We ran r²SCAN on rhombohedral Ga7P4N3 (No. 160) and found that its formation energy is -0.3 eV/atom.